Calculated properties

Calculations on C8H12CuN18O6 (space group P-1, #2) with r2SCAN+rVV10 yield a magnetic moment of 0.02 μB/atom.
Calculations on lanthanum platinum bismuthide (space group P63mc, #186) with r2SCAN+rVV10 yield a magnitude of CQ(Bi) of 85.3 MHz and a highest nuclear quadrupole resonance frequency of bismuth of 14.2 MHz.